Computed values

optB88-vdW on rev-vdW-DF2 geometries predicts that an ordered monolayer of the amine C12H27N (R-NH2 → RNH2*, R = dodecyl) on bare rutile TiO2(110) (remark: this kind of calculation missed its lab check; sensitive to the slab's thickness; at one density or more, not every molecule is bonded to the surface) has a grafting density σ with minimum energy per molecule (σ = 2.61, 3.49 or 5.23) of 2.61 molecules/nm².
r2SCAN+rVV10 on rev-vdW-DF2 geometries predicts that an ordered monolayer of the phosphonic acid C6H7O3P (R-PO(OH)2 → RPO3H* + H*, R = phenyl, H* on a surface anion) on clean β-Ga2O3 (010) surface (remark: this kind of calculation missed its lab check; at one density or more, protons moved, so the layer isn't quite the equation's product; at one density or more, includes a rearrangement of the surface) has a grafting density σ with minimum energy per molecule (σ = 1.46, 2.91 or 4.37) of 1.46 molecules/nm².
optB88-vdW on rev-vdW-DF2 geometries gives an ordered monolayer of the amine C6H7N (R-NH2 → RNH2*, R = phenyl) on clean Ir(111) single-crystal surface (remark: this kind of calculation missed its lab check; at one density or more, not every molecule is bonded to the surface) a grafting density σ with minimum energy per molecule (σ = 3.93, 4.49 or 5.24) of 3.93 molecules/nm².
r2SCAN+rVV10 on rev-vdW-DF2 geometries predicts that an ordered monolayer of the thiol C11H22S (R-SH → RS* + ½ H2, R = undec-10-enyl) on clean Ag(111) single-crystal surface (remark: this kind of calculation missed its lab check; without the metal adatoms that real thiolates bind) has a grafting density σ with minimum energy per molecule (σ = 3.97, 4.63 or 5.56) of 4.63 molecules/nm².
optB88-vdW on rev-vdW-DF2 geometries gives an ordered monolayer of the amine C8H19N (R-NH2 → RNH2*, R = octyl) on clean Nb(110) single-crystal surface (remark: this kind of calculation missed its lab check) a grafting density σ with minimum energy per molecule (σ = 3.72, 4.34 or 5.21) of 3.72 molecules/nm².
optB88-vdW on rev-vdW-DF2 geometries gives an ordered monolayer of the phosphonic acid C11H25O3P (R-PO(OH)2 → RPO3H* + ½ H2, R = undecyl) on clean Al(111) single-crystal surface (remark: this kind of calculation missed its lab check) a grafting density σ with minimum energy per molecule (σ = 3.63, 4.15 or 4.84) of 4.15 molecules/nm².
optB88-vdW on rev-vdW-DF2 geometries gives an ordered monolayer of the phosphonic acid C11H25O4P (R-PO(OH)2 → RPO3H* + H*, R = 11-hydroxyundecyl, H* on a surface anion) on pristine (10-10) surface of wurtzite ZnO (remark: this kind of calculation missed its lab check; at one density or more, a proton has passed between the heads, so the equation gives their average form; at one density or more, protons moved, so the layer isn't quite the equation's product) a grafting density σ with minimum energy per molecule (σ = 2.39, 2.98 or 3.98) of 2.98 molecules/nm².
BEEF-vdW on rev-vdW-DF2 geometries predicts that an ordered monolayer of the carboxylic acid C12H25NO2 (R-COOH → RCOO* + ½ H2, R = 11-aminoundecyl) on clean Cu(100) single-crystal surface (remark: this kind of calculation missed its lab check) has a grafting density σ with minimum energy per molecule (σ = 3.94, 4.51 or 5.26) of 4.51 molecules/nm².
r2SCAN+rVV10 on rev-vdW-DF2 geometries predicts that an ordered monolayer of the carboxylic acid C12H22O2 (R-COOH → RCOO* + H*, R = undec-10-enyl, H* on a surface anion) on bare monoclinic ZrO2(-111) (remark: this kind of calculation missed its lab check) has a packing density with the lower energy per molecule (2.25 vs. 4.51) of 2.25 molecules/nm².
BEEF-vdW on rev-vdW-DF2 geometries gives an ordered monolayer of the phosphonic acid C12H27O3P (R-PO(OH)2 → RPO3H* + ½ H2, R = dodecyl) on bare Ru(10-10) (remark: this kind of calculation missed its lab check) a packing density with the lower energy per molecule (3.49 vs. 4.36) of 4.36 molecules/nm².
BEEF-vdW on rev-vdW-DF2 geometries gives an ordered monolayer of the alkene C6H12 (Ge-H* + R-CH=CH2 → Ge-CH2CH2R*, R = butyl) on Ge(111), with one H on each top Ge atom (remark: this kind of calculation missed its lab check) a packing density with the lower energy per molecule (3.61 vs. 4.81) of 3.61 molecules/nm².
optB88-vdW on rev-vdW-DF2 geometries predicts that an ordered monolayer of the carboxylic acid C12H24O2 (R-COOH → RCOO* + ½ H2, R = undecyl) on clean RuAl(110) surface (remark: this kind of calculation missed its lab check; r2SCAN+rVV10's magnetism here may be an artefact) has a grafting density σ with minimum energy per molecule (σ = 3.19, 3.99 or 5.32) of 5.32 molecules/nm².
r2SCAN+rVV10 on rev-vdW-DF2 geometries predicts that an ordered monolayer of the phosphonic acid C11H25O3P (R-PO(OH)2 → RPO3H* + ½ H2, R = undecyl) on bare NiAl(110) (remark: this kind of calculation missed its lab check) has a packing density with the lower energy per molecule (3.46 vs. 4.33) of 4.33 molecules/nm².
rev-vdW-DF2 gives an ordered monolayer of the phosphonic acid C8H19O3P (R-PO(OH)2 → RPO3H* + ½ H2, R = octyl) on clean Ti(0001) single-crystal surface (remark: this kind of calculation missed its lab check; r2SCAN+rVV10's magnetism here may be an artefact; at one density or more, without spin, though the layer may be magnetic; at one density or more, a packing with broken molecules is lower, so the layer may not last; at one density or more, a packing that reacted further is lower, so the layer may not last) a grafting density σ with minimum energy per molecule (σ = 3.37, 3.85 or 4.49) of 3.37 molecules/nm².
BEEF-vdW on rev-vdW-DF2 geometries gives an ordered monolayer of the carboxylic acid C7H6O2 (R-COOH → RCOO* + ½ H2, R = phenyl) on clean Pd(111) single-crystal surface (remark: this kind of calculation missed its lab check; r2SCAN+rVV10's magnetism here may be an artefact; at one density or more, without spin, though the layer may be magnetic) a grafting density σ with minimum energy per molecule (σ = 3.81, 4.36 or 5.09) of 3.81 molecules/nm².
rev-vdW-DF2 gives an ordered monolayer of the amine C6H7N (R-NH2 → RNH2*, R = phenyl) on bare CoSi2(111), ending in a Si-Co-Si trilayer (remark: this kind of calculation missed its lab check; at one density or more, not every molecule is bonded to the surface) a packing density with the lower energy per molecule (3.28 vs. 4.1) of 3.28 molecules/nm².
r2SCAN+rVV10 on rev-vdW-DF2 geometries predicts that an ordered monolayer of the phosphonic acid C6H7O3P (R-PO(OH)2 → RPO3H* + ½ H2, R = phenyl) on bare WC(0001), ending in W (remark: this kind of calculation missed its lab check) has a grafting density σ with minimum energy per molecule (σ = 3.42, 3.9 or 4.55) of 4.55 molecules/nm².
rev-vdW-DF2 predicts that an ordered monolayer of the phosphonic acid C12H11O3P (R-PO(OH)2 → RPO3H* + ½ H2, R = biphenyl-4-yl) on clean Rh(111) single-crystal surface (remark: this kind of calculation missed its lab check) has a grafting density σ with minimum energy per molecule (σ = 3.22, 4.02 or 4.6) of 4.02 molecules/nm².
r2SCAN+rVV10 on rev-vdW-DF2 geometries predicts that an ordered monolayer of the sulfonic acid C10H5F17O3S (R-SO3H → RSO3* + H*, R = 1H,1H,2H,2H-perfluorodecyl, H* on a surface anion) on clean MgO(100) surface (remark: this kind of calculation missed its lab check) has a grafting density σ with minimum energy per molecule (σ = 2.84, 3.25 or 3.79) of 3.79 molecules/nm².
optB88-vdW on rev-vdW-DF2 geometries predicts that an ordered monolayer of the thiol C6H5F9S (R-SH → RS* + ½ H2, R = 1H,1H,2H,2H-perfluorohexyl) on clean Ta(110) single-crystal surface (remark: this kind of calculation missed its lab check) has a grafting density σ with minimum energy per molecule (σ = 2.61, 3.26 or 3.72) of 3.26 molecules/nm².
optB88-vdW on rev-vdW-DF2 geometries gives an ordered monolayer of the alcohol C8H18O (R-OH → RO* + H*, R = octyl, H* on a surface anion) on bare rutile SnO2(110) (remark: this kind of calculation missed its lab check; sensitive to the slab's thickness; at one density or more, protons moved, so the layer isn't quite the equation's product) a grafting density σ with minimum energy per molecule (σ = 2.33, 3.11 or 4.66) of 2.33 molecules/nm².
BEEF-vdW on rev-vdW-DF2 geometries gives an ordered monolayer of the amine C6H7N (R-NH2 → RNH2*, R = phenyl) on bare θ-TaN(0001), ending in Ta (remark: this kind of calculation missed its lab check; at one density or more, a ring has leant over, and binds through its carbons) a grafting density σ with minimum energy per molecule (σ = 3.36, 3.84 or 4.48) of 3.36 molecules/nm².
rev-vdW-DF2 gives an ordered monolayer of the phosphonic acid C8H19O3P (R-PO(OH)2 → RPO3H* + ½ H2, R = octyl) on bare ZrN(100) (remark: this kind of calculation missed its lab check) a grafting density σ with minimum energy per molecule (σ = 3.18, 3.82 or 4.77) of 3.18 molecules/nm².
rev-vdW-DF2 predicts that an ordered monolayer of the aminosilane C6H17NSi (O-H* + R-SiMe2(NMe2) → O-SiMe2R* + HNMe2, R = ethyl) on 4H-polytype SiC(0001) with every topmost Si atom bearing one OH (remark: this kind of calculation missed its lab check; on the hexagonally stacked one of this polytype's two terraces) has a grafting density σ with minimum energy per molecule (σ = 2.04, 2.44 or 3.05) of 2.04 molecules/nm².
r2SCAN+rVV10 on rev-vdW-DF2 geometries predicts that an ordered monolayer of the phosphonic acid C12H24F3O3P (R-PO(OH)2 → RPO3H* + ½ H2, R = 12,12,12-trifluorododecyl) on clean Au(111) single-crystal surface (remark: this kind of calculation missed its lab check; without the herringbone reconstruction) has a grafting density σ with minimum energy per molecule (σ = 3.43, 3.92 or 4.58) of 4.58 molecules/nm².
rev-vdW-DF2 gives an ordered monolayer of the phosphonic acid C11H26NO3P (R-PO(OH)2 → RPO3H* + H*, R = 11-aminoundecyl, H* on a surface anion) on bare monoclinic HfO2(001) (remark: this kind of calculation missed its lab check; at one density or more, protons moved, so the layer isn't quite the equation's product; at one density or more, includes a rearrangement of the surface) a packing density with the lower energy per molecule (2.53 vs. 3.79) of 2.53 molecules/nm².
BEEF-vdW on rev-vdW-DF2 geometries gives an ordered monolayer of the phosphonic acid C6H7O3P (R-PO(OH)2 → RPO3* + H2, R = phenyl) on clean Ni(111) single-crystal surface (remark: this kind of calculation missed its lab check) a grafting density σ with minimum energy per molecule (σ = 3.21, 3.85 or 4.81) of 3.85 molecules/nm².
r2SCAN+rVV10 on rev-vdW-DF2 geometries gives an ordered monolayer of the carboxylic acid C11H5F17O2 (R-COOH → RCOO* + H*, R = 1H,1H,2H,2H-perfluorodecyl, H* on a surface anion) on bare tetragonal SrTiO3(001), SrO-ended (remark: this kind of calculation missed its lab check) a grafting density σ with minimum energy per molecule (σ = 1.65, 2.2 or 3.3) of 1.65 molecules/nm².
r2SCAN+rVV10 on rev-vdW-DF2 geometries gives an ordered monolayer of the phosphonic acid C12H27O3P (R-PO(OH)2 → RPO3H* + H*, R = dodecyl, H* on a surface anion) on Al2O3(1-102) (α phase, clean surface) (remark: this kind of calculation missed its lab check; at one density or more, protons moved, so the layer isn't quite the equation's product) a packing density with the lower energy per molecule (2.74 vs. 4.11) of 4.11 molecules/nm².
optB88-vdW on rev-vdW-DF2 geometries predicts that an ordered monolayer of the thiol C10H5F17S (R-SH → RS* + ½ H2, R = 1H,1H,2H,2H-perfluorodecyl) on bare Re(0001) (remark: this kind of calculation missed its lab check) has a grafting density σ with minimum energy per molecule (σ = 2.54, 3.05 or 3.81) of 3.05 molecules/nm².
rev-vdW-DF2 gives an ordered monolayer of the sulfonic acid C6H6O3S (R-SO3H → RSO3* + H*, R = phenyl, H* on a surface anion) on uncovered (0001) surface of the hexagonal phase of La2O3 (remark: this kind of calculation missed its lab check; at one density or more, includes a rearrangement of the surface) a grafting density σ with minimum energy per molecule (σ = 2.99, 3.74 or 4.99) of 3.74 molecules/nm².